First-principles data

1. NaSr3BiO6 in R-3c: r2SCAN static dielectric constant 13
2. TaO₂(CNO) in C2: r2SCAN+rVV10 volume 15 Å³ per atom
3. HgInAlS4 in I-4: r2SCAN with spin-orbit coupling linear coefficient of the valence edge's spin splitting in r2SCAN 0.13 eV Å, valley splitting of the valence edge in r2SCAN 0.000 meV
4. Ta2BC in Cmcm: r2SCAN density 14.11 g/cm³, energy above competing phases 46 meV/atom, cohesive energy 8.17 eV/atom, states at Fermi level 0.33 per eV per atom